Calculated properties

- Al2Ga3Sb3Se3 [Pmm2, no. 25]: MS2 (remark: doubtful: it includes the strain energy of another functional's geometry) alloy formation enthalpy from the Pmm2 parent compounds Al5Sb3Se3 and Ga5Sb3Se3 20.34 meV/atom